DFT results

* rhombohedral Ta<sub>6</sub>C<sub>3</sub>N (R3, No. 146): r²SCAN atomic volume 12.7 Å3/atom
* ScGa(BO3)2 (R-3): HSE06 theoretical minimum vertical gap between the valence and conduction bands 6.68 eV
* nickeline (NiAs) (P63/mmc): PBEsol ρ 8.00 g/cm3, ΔE vs. competing phases 7 meV atom⁻¹, Fermi-level density of states 0.55 per eV per atom [measured: density = 7.57 g/cm³ (niccolite, 273 K)]
* monoclinic Te<sub>3</sub>Se(111) surface (C2/m, No. 12): r2SCAN+rVV10 electron work function 4.63 eV
* tetragonal Fe<sub>5</sub>Al<sub>3</sub>B<sub>2</sub>(100) surface (P4/mbm, No. 127): r²SCAN surface energy γ 2.01 J/m²
* tetragonal ZnAl<sub>2</sub>SiN<sub>4</sub> (I-42m, No. 121), neutral missing N atom (VN): r²SCAN vacancy-induced change in total magnetic moment 1 μB
* tetragonal AgIn<sub>5</sub>Te<sub>8</sub> (P-42m, No. 111): the study of doping limits (r2SCAN+rVV10, against HSE06's band edges) n-type Fermi-level pinning position below the conduction band edge 0.18 eV, Fermi-level limit for hole doping, measured upward from the top of the valence band 0.35 eV
* monoclinic Nd<sub>5</sub>As<sub>2</sub>O<sub>10</sub>Cl(001) surface (C2/m, No. 12): band alignment in G0W0 (on r2SCAN's bands) (remark: 4f levels left out) E<sub>vac</sub> − E<sub>VBM</sub> at the G0W0 level 6.94 eV, electron affinity χ of the lowest-energy surface from G_0W_0 1.59 eV
* orthorhombic Ni<sub>4</sub>Si(151) surface (Cmmm, No. 65): r²SCAN surface energy γ 2.04 J/m²
* Sr2SiS4 (Pnma), (121) surface: r²SCAN IP 5.17 eV
* tetragonal Sr<sub>2</sub>Zn<sub>3</sub>As<sub>2</sub>O<sub>2</sub> (I4/mmm, No. 139): HSE06 theoretical E<sub>g</sub> 1.50 eV
* orthorhombic SrHfO<sub>3</sub> (Pnma, No. 62): r²SCAN ρ 7.65 g/cm3, ΔE vs. competing phases -49 meV atom⁻¹, cohesive energy 7.00 eV per atom [measured: density = 7.6 g/cm³ (orthorhombic perovskite)]
* monoclinic Cu<sub>7</sub>AuGa<sub>8</sub>O<sub>16</sub> (C2/m, No. 12): r2SCANh theoretical E<sub>g</sub> 2.04 eV
* Ca2In2S5 (P-3m1): a learned potential, harmonic, on a structure that the potential relaxed and DFT didn't lowest Γ-point optical phonon frequency from a machine-learned potential (negative if imaginary) 32 1/cm, ω<sub>max</sub>(Γ) (MLIP, no LO-TO splitting) 434 1/cm, minimum phonon frequency over cell-doubling q-points with a machine-learned interatomic potential (negative values denote imaginary frequencies) 19 1/cm, largest imaginary phonon frequency from a machine-learning potential (given as negative, 0 if none) 0 1/cm, MLIP maximum phonon frequency 434 1/cm, mean phonon frequency ⟨ω⟩ (MLIP) 204 1/cm
* orthorhombic TaNiTe<sub>2</sub> (Pmna, No. 53): r2SCAN+rVV10 bulk modulus 46 GPa
* tetragonal Pr<sub>2</sub>PdBi<sub>4</sub> (P-4m2, No. 115): r2SCAN+rVV10 ρ 9.86 g/cm3, ΔE vs. competing phases 21 meV atom⁻¹, Fermi-level density of states 0.46 per eV per atom